First-principles data

- Y2IrGa3 (P63/mmc): r²SCAN+D3(BJ)-ATM+SOC DOS near EF (about ±0.4 eV) 0.420 states/eV per atom
- LaCu2O4 (I41/a): r²SCAN (remark: doubtful: the cells may differ in a second way, such as a distortion that only some of them made, so their differences needn't come from the stated change) DOS near EF (about ±0.4 eV) 0.215 states/eV per atom, spin polarization near EF 79.97 %, highest spin moment of any atom 0.343 Bohr magnetons
- GaHf₂C (R3m, rhombohedral), Sn_{Ga}, 1 in 7: BEEF-vdW DOS near EF (about ±0.4 eV) 0.336 states/eV per atom
- Y2Ir3PtSi4 (P-4m2), neutral Pt-on-Si antisite (site 3 of 3), 30-atom cell: HSE DOS near EF (about ±0.4 eV) 0.386 states/eV per atom
- NbSiSe (P4/nmm, tetragonal), Ga_{Si}, 1 in 8: HSE06+D3(BJ) DOS near EF (about ±0.4 eV) 0.352 states/eV per atom
- Cu₉Pd₂Pt (P4/mmm, tetragonal): HSE12 DOS near EF (about ±0.4 eV) 0.221 states/eV per atom
- Sn₄Pt₃ (R-3m, rhombohedral): AM05 DOS near EF (about ±0.4 eV) 0.332 states/eV per atom
- WOBr₂I₂ (C2/m, monoclinic), Te_{Br}, 1 in 10: r²SCAN DOS near EF (about ±0.4 eV) 0.302 states/eV per atom
- Zr3MoSi2 (Pmc21): r²SCAN DOS near EF (about ±0.4 eV) 0.636 states/eV per atom
- Co₄Mo₃NbSi₄ (Pm, monoclinic): r²SCAN DOS near EF (about ±0.4 eV) 0.647 states/eV per atom, ΔE_mix vs. Pnma NbCoSi and Pnma MoCoSi -5.171 meV atom⁻¹
- Ge7C (P-43m): GFN1-xTB (tight binding) DOS near EF (about ±0.4 eV) 0.124 states/eV per atom
- MoSi2-type Ti2Pd (I4/mmm), Ir substituting for Ti, 1 in 18: GGA-PBEsol DOS near EF (about ±0.4 eV) 0.868 states/eV per atom
- BiAu₂In (Pm, monoclinic), Vac_{Bi}⁰, 24-atom cell: HISS DOS near EF (about ±0.4 eV) 0.334 states/eV per atom
- In₃Mg₄ (P6₃/m, hexagonal), Si_{In}, 5.56% Si: TM DOS near EF (about ±0.4 eV) 0.420 states/eV per atom
- ZnAg₂Pd₂ (I4/mmm, tetragonal): r²SCAN+SOC DOS near EF (about ±0.4 eV) 0.245 states/eV per atom
- AlAg₅ (P4/mmm, tetragonal), Al_{Ag}⁰ (site 3 of 3), 24-atom cell: SG4 DOS near EF (about ±0.4 eV) 0.256 states/eV per atom